DFT results

An I atom (in I3Ti; bonded to Ti, and to 2 Ru of the surface; one of 2 alike) of reacted TiI4 (split into I3Ti (on Al and Ru) and I (on Al and Ru)) on bare (110) face of RuAl (1.00 nm⁻² coverage) was studied in r2SCAN+rVV10 (remark: other products may be lower), where its length of the I–Ti bond equals 2.91 Å, its shortest I–Ru bond length to the surface equals 2.81 Å, its distance from I to the farthest surface Ru atom bonded to it equals 2.92 Å and its height above the topmost non-hydrogen atom of the adsorbate-free surface equals 2.6 Å.